BEEF-vdW predicts that TaRu2Ti [Fm-3m] has a formation enthalpy of -0.54 eV/atom.

r2SCAN gives KInCl$_{3}$ [R3, No. 146] a formation enthalpy of -1.66 eV/atom.